We ran DFT-r2SCAN on orthorhombic AcNaPb2S2Se2 in #44 and found that its mass per unit volume is 6.483 g cm⁻³, its nearest-neighbor distance averaged over all atoms is 2.965 angstrom, its lattice parameter a is 6.048 angstrom, its unit-cell parameter b is 6.140 angstrom, its unit-cell parameter c is 12.23 angstrom and its mean interatomic distance between sulfur and its 6 nearest neighbouring atoms is 3.028 angstrom. When CsLiPtF6 in P312 is calculated with DFT-HSE06, the mass per unit volume is 4.538 g cm⁻³, the nearest-neighbor distance averaged over all atoms is 2.069 angstrom, the lattice parameter a is 5.351 angstrom, the unit-cell parameter c is 6.624 angstrom and the avg. NN distance at the Pt site (6 neighbors) is 1.935 angstrom. We ran DFT-r2SCAN on cubic Al2Co in #225 and found that its mass per unit volume is 4.239 g cm⁻³, its nearest-neighbor distance averaged over all atoms is 2.431 angstrom, its lattice parameter a is 5.614 angstrom and its avg. NN distance at the Al site (4 neighbors) is 2.431 angstrom. When Ag3AsO4 in P-43n (+2% biaxial strain in the (001) plane) is calculated with DFT-r2SCAN, the mass per unit volume is 6.548 g cm⁻³, the nearest-neighbor distance averaged over all atoms is 1.952 angstrom, the shortest bond length from Ag to its first coordination sphere is 2.346 angstrom, the d_max from Ag to its first coordination shell is 2.414 angstrom and the lattice strain Δd/d0 of the (001) planes is -2.570 %. In experiments on unstrained Ag3AsO4 (P-43n), the density is 6.657 g/cm³ (298 K). When Rb5Na3S4 in Pm is calculated with DFT-r2SCAN, the mass per unit volume is 2.820 g cm⁻³, the nearest-neighbor distance averaged over all atoms is 2.998 angstrom, the lattice parameter a is 7.927 angstrom, the unit-cell parameter b is 4.885 angstrom, the unit-cell parameter c is 9.550 angstrom and the lattice angle β of the conventional cell is 96.08 °. We ran DFT-r2SCAN on monoclinic Cd2MgSe3TeZn in #8 and found that its mass per unit volume is 5.000 g cm⁻³, its nearest-neighbor distance averaged over all atoms is 2.565 angstrom, its lattice parameter a is 14.36 angstrom, its unit-cell parameter b is 4.288 angstrom, its unit-cell parameter c is 7.434 angstrom and its lattice angle β of the conventional cell is 99.79 °. When triclinic GaNbNi4 in #2 is calculated with DFT-r2SCAN, the mass per unit volume is 9.035 g cm⁻³, the nearest-neighbor distance averaged over all atoms is 2.531 angstrom and the mean interatomic distance between niobium and its 12 nearest neighbouring atoms is 2.589 angstrom. We ran r2SCAN+rVV10 on SnBi2S2Te2 in R3m and found that its mass per unit volume is 6.829 g cm⁻³, its nearest-neighbor distance averaged over all atoms is 2.923 angstrom, its lattice parameter a is 4.216 angstrom, its unit-cell parameter c is 40.57 angstrom and its avg. NN distance at the Bi site (6 neighbors) is 2.951 angstrom. We ran DFT-PBEsol on cubic IORb3 in #221 and found that its mass per unit volume is 3.910 g cm⁻³, its nearest-neighbor distance averaged over all atoms is 2.997 angstrom, its lattice parameter a is 5.535 angstrom and its avg. NN distance at the Rb site (2 neighbors) is 2.768 angstrom. We ran DFT-r2SCAN on orthorhombic GePd2Y2 in #71 and found that its mass per unit volume is 7.517 g cm⁻³, its nearest-neighbor distance averaged over all atoms is 2.741 angstrom, its lattice parameter a is 4.396 angstrom, its unit-cell parameter b is 5.609 angstrom, its unit-cell parameter c is 8.300 angstrom and its avg. NN distance at the Y site (15 neighbors) is 3.276 angstrom. We ran DFT-r2SCAN on monoclinic C6CaMg3 in #6 and found that its mass per unit volume is 2.256 g cm⁻³, its nearest-neighbor distance averaged over all atoms is 1.690 angstrom, its lattice parameter a is 5.412 angstrom, its unit-cell parameter b is 3.842 angstrom, its unit-cell parameter c is 6.555 angstrom and its lattice angle β of the conventional cell is 92.14 °. When tetragonal ordered Zr2.5Ti0.5Si2 in #83 is calculated with DFT-r2SCAN, the mass per unit volume is 5.619 g cm⁻³, the nearest-neighbor distance averaged over all atoms is 2.624 angstrom, the lattice parameter a is 6.988 angstrom, the unit-cell parameter c is 3.730 angstrom and the avg. NN distance at the Ti site (4 neighbors) is 2.742 angstrom.